{"compound": "Si: the Si(001) surface with 1 Br, 1 P and 1 Si added, structure 03828a", "method": "r2SCAN", "ΔE vs. initial structure [eV]": -0.51}